Simulation summary

## pyrochlore yttrium zirconate
derived from a search for surface states (r2SCAN) results
remark: a learned potential puts a cut that couldn't be used 0.30 J/m² lower
share of the crystal's semilocal gap that the face keeps: 55 %

## Mg₃Be₈Al₆Ge₂N₁₆ (space group C2/m, No. 12)
derived from a search for surface states (r2SCAN) results
share of the crystal's semilocal gap that the face keeps: 99 %

## MgZnBe2Te4 (space group Pc)
derived from a search for surface states (r2SCAN+rVV10) results
remark: may differ on a face or cut of like energy
share of the crystal's semilocal gap that the face keeps: 100 %

## Mg₁₁ZnP₄N₄ (space group P1, No. 1)
derived from a search for surface states (r2SCAN) results
remark: may differ on a face or cut of like energy
share of the crystal's semilocal gap that the face keeps: 86 %